Calculated properties

ScGa3O6 in Cm, neutral O vacancy (next to 3 Ga), 30-atom cell, from the pure elements by LDA (remark: doubtful: it includes the strain energy of another functional's geometry) => defect formation enthalpy ΔH_f 4.75 eV
ordered Sc0.75In0.25N in R-3m, (11-20)-oriented surface, film thickness 6.4 Å by GGA-PBEsol => electron affinity χ 3.06 eV
Sn2SiGe3 in P3m1 by GGA-PBEsol => a-axis length 4.187 Å, unit-cell parameter c 10.30 Å
La1 Nb1 O4 in I4_1/a, (001)-oriented surface, film thickness 8.6 Å by vdW-DF2 => valence band maximum below the vacuum level 7.00 eV
RuB2 in Pmmn, (100) surface, 7.1 Å film by MACE-MPA-0 (machine-learned potential) => surface energy per unit area 2.41 J/m^2
TiSe, (001) film, about 9 Å thick by r²SCAN => DOS within ~0.2 eV of E_F 1.015 states/eV per atom
CuAu-ordered Ga2AsP in P-4m2 by GGA-PBE => volume 22.2 Å³/atom
ordered Bi2S1.5Se1.5 in Pm, two-dimensional crystal, number of layers: 2 by r2SCAN+rVV10 (remark: doubtful) => valence band maximum below the vacuum level 5.56 eV
Pd2 Pt3 in C2/m, (001)-oriented surface, film thickness 13.1 Å by GGA-PBEsol => vacuum work function 4.92 eV
Ga4 Ti5 in P6_3/mcm, neutral Ga-site vacancy (8-fold site), calculated in a cell of 36 atoms by r2SCAN+SOC (remark: doubtful: the average over energy may be far from the value at the Fermi level itself, and can even change the other way) => DOS within ~0.4 eV of E_F 0.990 states/eV per atom
C1 N1 Ti4 in I-4m2 by LDA (remark: doubtful: it includes the strain energy of another functional's geometry) => formation energy from the elements -1.17 eV per atom
Ga2 S2 Te1 in I4_1md, neutral Ga self-interstitial, 30-atom supercell, elemental reference states by PET-OMat-S (machine-learned potential) => defect formation enthalpy ΔH_f 1.12 eV
Cd2 Hg1 S2 Te1 in P3m1, neutral Cd-site vacancy (next to 3 S and 1 Te), calculated in a cell of 24 atoms by GGA-PBEsol => average nearest-neighbor outward relaxation at the defect site -0.144 Å, greatest distance moved by any host atom 0.336 Å
Al2 Ga2 Ge1 O8 in C2/m, (001)-oriented surface, film thickness 7.6 Å by GGA-PBEsol => electron affinity χ 5.42 eV
Ag2 Ge1 Si1 Ti2 in Pmn2_1, neutral Ti-site vacancy (7-fold site), calculated in a cell of 24 atoms by r²SCAN => DOS within ~0.4 eV of E_F 0.629 states/eV per atom
Al1 Ga2 Se5 Te1 Tl3 in Cm by PBE+D4 => formation energy from the elements -0.37 eV per atom
Ni3 Sn1 in Pmmn by GGA-PBEsol => a-axis length 4.206 Å, unit-cell edge length b 5.256 Å, unit-cell parameter c 4.493 Å, density ρ 9.855 g/cc, ⟨d_NN⟩ 2.524 Å, separation of the closest pair of atoms 2.501 Å
corundum-type In2O3 in R-3c, Si substituting for In, 1 in 12 by GGA-PBE => substitutional energy -1.24 eV
ordered Cd0.5Zn0.5Te in P3m1, (11-20)-oriented surface, film thickness 9.0 Å by HSEsol => computed minimum direct band gap 2.452 eV
Hf2 S1 Se1 Te2 in Cm by r2SCAN+D3(BJ)-ATM => DOS within ~0.4 eV of E_F 0.145 states/eV per atom
alpha-Sc, (0001)-oriented surface, film thickness 20.3 Å by GGA-PBEsol => surface energy per unit area 1.40 J/m^2
MgZrN2 in R-3m, (10-10) surface, 5.6 Å film by GGA-PBE => surface energy per unit area 2.82 J/m^2
Cu1 Ta1 Zr1 in I4mm, (100)-oriented surface, film thickness 5.8 Å by GGA-PBEsol => vacuum work function 4.18 eV
ZnAg3 in P63/mmc, (0001) surface, 11.6 Å film by GGA-PBEsol => surface energy per unit area 1.00 J/m^2
BaSrSn2O4 in P21 by SevenNet-l3i5+D3(BJ) (machine-learned potential) => v_t (polycrystal) 1.910 km s⁻¹, Debye temperature from elastic constants 239.2 K
SnSi2Ge3 in P3m1, Bi substituting for Sn, 1 in 4 by GGA-PBE => substitutional energy 0.80 eV
GaAl2P3, (010) film, about 12 Å thick ({110} on the underlying cubic axes), with N for the outermost P by RPBE+D3 => valence band maximum below the vacuum level 4.76 eV
hexagonal TaSi2, (0001)-oriented surface, film thickness 6.6 Å by GGA-PBEsol => DOS within ~0.2 eV of E_F 0.858 states/eV per atom
GaSb-I, neutral Ga-site vacancy, calculated in a cell of 32 atoms by GGA-PBE (remark: doubtful: the moment doesn't fit the electron count, so bands are partly filled on this k-mesh) => total spin moment m_s of the cell 0.897 μB, maximum atom-resolved spin moment 0.046 μB
La1 O3 Y1 in P1, neutral H in an interstitial position, 30-atom supercell, elemental reference states by MACE-MPA-0 (machine-learned potential) => defect formation enthalpy ΔH_f 0.66 eV
Al1 Bi1 La1 O6 Sc1 in R3 by LDA => mixing energy relative to Bi2ScAlO6 and La2ScAlO6 in the R3 structure 8.873 meV atom⁻¹
Bi1 Cu2 S4 Sb1 in Pmn2_1 by GGA-PBE (remark: doubtful: it includes the strain energy of another functional's geometry) => mixing energy relative to CuBiS2 and CuSbS2 in the Pnma structure 1.364 meV atom⁻¹